At the r2SCAN level, Ca2Pd9B6 (P6/mmm) shows an enthalpy of formation of -0.28 eV/atom.